Simulation summary

We ran r2SCAN shifted to the HSE06 gap on IrSbTe (P213) and found that its direct absorption at 589 nm is 12 per μm and its efficiency of an ideal solar cell 0.5 μm thick by direct absorption is 21.5 %. When cubic Li3Bi (Fm-3m) is calculated with r2SCAN shifted to the HSE06 gap with spin–orbit coupling, the direct absorption at 589 nm is 11 per μm and the efficiency of an ideal solar cell 0.5 μm thick by direct absorption is 1.3 %.